We ran r2SCAN on CdHgZn₂S₄ (space group P4̄2m, #111) and found that its E_form is -0.74 eV per atom. When MgCd₃SeTe₃ (space group P3m1, #156) is calculated with PET-OMAD-S+D3(BJ) (machine-learned potential), the E_form is -0.43 eV per atom. We ran LDA on SrMgIn2 (space group Fm-3m) and found that its E_form is -0.36 eV per atom. When BaAg₂GaSn (space group Imm2, #44) is calculated with r2SCAN+SOC, the E_form is -0.38 eV per atom.